First-principles data

Formula	Space group	Case	Theory	Remark	Result
GeTe₂Y₃	#164	-	r2SCAN+SOC	-	density of states within about 0.2 eV of the Fermi level 0.324 states/eV per atom
(110)-oriented AuFeZn surface	#129	8.3-Å-thick slab	DFT-HSE06	-	net magnetic moment 1.01 μB per atom
Mg₂PtSr	#63	-	DFT-HSE06	-	theoretical band gap 0.00 eV
MgO₆RhSr₂	#87	-	DFT-HSE06	not the ground state; doubtful	theoretical band gap 0.65 eV
In₂MoO₈Sb	#65	point defect V_O⁰ (next to 1 Mo), relative to the pure elements, supercell of 24 atoms	DFT-HSE06	not the ground state	formation energy 4.16 eV
(001)-oriented NiSSe surface	#198	14.2-Å-thick slab	MACE-MPA-0 (machine-learned potential)	-	surface energy 0.17 J/m²
1T-silicon ditelluride	-	point defect Cu_Si, site fraction 1/9	rMS-RPBEl	-	density of states within about 0.4 eV of the Fermi level 0.399 states/eV per atom
(001)-oriented Mg₄Pt₂Y surface	#136	4.4-Å-thick slab	DFT-HSE06	-	work function 3.56 eV
elpasolite F₆NaRb₂Ti	-	point defect Cl_F, site fraction 1/24	SevenNet-l3i5 (machine-learned potential)	-	substitution energy 2.41 eV
Mg4Pt2PdAg	R-3m	(11-20) surface, 11.2 Å film	vdW-DF2	doubtful: it includes the strain energy of another functional's geometry	surface energy 0.79 J/m²
AlIr₂Mo₁₂Pt	#25	point defect Ir_Mo⁰ (next to 4 Ir and 10 Mo), cell size N_atoms = 32	DFT-PBEsol	-	density of states within about 0.4 eV of the Fermi level 0.796 states/eV per atom
In2Ga4AsSb5	P3m1	Sn substituting for Sb (site 3 of 5), 1 in 15	PET-OMat-S (machine-learned potential)	-	substitution energy 0.57 eV